Computed values

compound, theory, intramolecular Si–C bond length of the adsorbed species [Å], maximum C–C bond distance in the adsorbate [Å]
cyclo[CH(SiH2)CHCHCHCH] adsorbed on Si-terminated NbSi2(10-12), rev-vdW-DF2, 1.94, 1.55